Computed values

According to PET-OMat-S (machine-learned potential), a gallium-for-cadmium substitution in spinel CdAl₂O₄ (Fd3̄m) (1/8 substitution) has an energy of substitution of -1.15 eV.

According to vdW-DF-cx, As substituting for Se (site 1 of 3) in InGa3Se3S (P3m1) (1 in 12) (remark: doubtful: it includes the strain energy of another functional's geometry) has an energy of substitution of 1.50 eV.

According to DFT (r2SCAN), B substituting for Si (next to 4 C) in Si4C3Ge (Pm) (1 in 16) has an energy of substitution of 1.21 eV.

According to SevenNet-0 (machine-learned potential), Bi substituting for Ge in rutile GeO2 (P42/mnm) (1 in 8) has an energy of substitution of 3.56 eV.

At the DFT (PBEsol) level, N substituting for O in BaWO4 (C2/c) (1 in 16) (remark: doubtful: it relaxed to a cell whose proportions differ from the given one's by over 8%) shows an energy of substitution of 5.20 eV.

According to DFT (PBE), Te substituting for Se in Cu2AlGaSe4 (I-4) (1 in 16) has an energy of substitution of 0.64 eV.

At the DFT (PBEsol) level, a lead-for-aluminum substitution in InAlO₃ (R32) (1/8 substitution) (remark: doubtful: it includes the strain energy of another functional's geometry) shows an energy of substitution of 6.27 eV.

At the rVV10 level, a cadmium-for-antimony substitution (next to 6 Se) in GeSb₂Se₂Te₂ (R3m) (1/8 substitution) shows an energy of substitution of -0.43 eV.